Calculated properties

MACE-MPA-0 (machine-learned potential) run on monoclinic Br5Na2Tl3 in C2/m finished: bulk modulus = 16 GPa
DFT-HSE06 run on tetragonal Cu3NiTi4 in P4mm finished: bulk modulus = 146 GPa
PET-OMat-S (machine-learned potential) run on MgHgZn2Se4 in P3m1 finished: bulk modulus = 48 GPa
PET-OMAD-S (machine-learned potential) run on trigonal Cd3Mg3S5Se in P3m1 finished: bulk modulus = 56 GPa
DFT-r2SCAN run on orthorhombic Al5GaSb6 in Pmm2 finished: bulk modulus = 56 GPa
DFT-PBEsol run on hexagonal BSb2Ti6 in P-62m finished: bulk modulus = 136 GPa
MACE-MPA-0 (machine-learned potential) run on cubic Fe4RuTa in F-43m finished: bulk modulus = 161 GPa
DFT-PBEsol run on LiTa3O8 in Cm finished: bulk modulus = 129 GPa
DFT-PBEsol run on Y4LaAl5 in P4/mmm finished: bulk modulus = 65 GPa
DFT-HSE06 run on orthorhombic Mo4NbSi in Amm2 finished: bulk modulus = 251 GPa
DFT-PBEsol run on tetragonal Cu4S4TeZn in I-4 finished: bulk modulus = 86 GPa
DFT (LDA) run on orthorhombic AsBGaSb in Pmm2 finished: bulk modulus = 87 GPa
PET-OMAD-S (machine-learned potential) run on tetragonal Al2BaPtSi in I4mm finished: bulk modulus = 78 GPa
PET-OMat-S (machine-learned potential) run on trigonal Cu3Hg2Pd in P-3m1 finished: bulk modulus = 112 GPa
DFT-r2SCAN run on triclinic BePSb3Si2Zn in P1 finished: bulk modulus = 67 GPa
SevenNet-0 (machine-learned potential) run on cubic AsLa4 in Pm-3m finished: bulk modulus = 38 GPa
MACE-MPA-0 (machine-learned potential) run on CaLaPdCu in Amm2 finished: bulk modulus = 45 GPa
GFN1-xTB (tight binding) run on tetragonal Ag2I4Zn in P-42m finished: bulk modulus = 16 GPa
DFT-PBEsol run on tetragonal Cl4CsMgRb in I4mm finished: bulk modulus = 21 GPa
DFT-PBEsol run on CsCl-type IRb in Pm-3m finished: bulk modulus = 14 GPa [expt.: bulk modulus 10.1 GPa (CsCl structure, high-pressure phase, equation-of-state fit extrapolated to zero pressure, high-pressure X-ray diffraction)]
SevenNet-0 (machine-learned potential) run on tetragonal HfInNY2 in P4/mmm finished: bulk modulus = 90 GPa
PET-OMAD-S (machine-learned potential) run on Ga4InSb5 in Imm2 finished: bulk modulus = 46 GPa
EAM (force field) run on W5Fe in P4/mmm finished: bulk modulus = 270 GPa
EAM (force field) run on MoPdNi4 in F-43m finished: bulk modulus = 161 GPa
MACE-MPA-0 (machine-learned potential) run on tetragonal FeMg3Sc2 in P4/mmm finished: bulk modulus = 53 GPa
PET-OMat-S (machine-learned potential) run on tetragonal HfIn2Tl in I-4m2 finished: bulk modulus = 69 GPa
MACE-MPA-0+D3(BJ) (machine-learned potential) run on hexagonal CInOY in P6_3mc finished: bulk modulus = 116 GPa
EAM (force field) run on tetragonal NiW2 in I4/mcm finished: bulk modulus = 294 GPa
DFT-r2SCAN run on orthorhombic Mo2NiRh in Pmmm finished: bulk modulus = 271 GPa
DFT-PBEsol run on tetragonal Cu3Mg2Nb in P4/mmm finished: bulk modulus = 101 GPa
PET-OMAD-S (machine-learned potential) run on rhombohedral MgSe5Sr4 in R-3m finished: bulk modulus = 46 GPa
DFT-r2SCAN run on CGeSi4 in Imm2 finished: bulk modulus = 113 GPa